Simulation summary

H interstitial in low-density amorphous InGaZnO4 (4.75 g/cm³), 168-atom model no. 7 by HISS + transition-state theory with r2SCAN prefactors (remark: a learned potential made the glass; the activation energy is too high, to judge by measurements) => activation energy of the defect's diffusivity (charge +1, 100 to 400 °C) 1.65 eV, log10 of the diffusivity's Arrhenius prefactor in cm²/s (charge +1, 100 to 400 °C) -1.3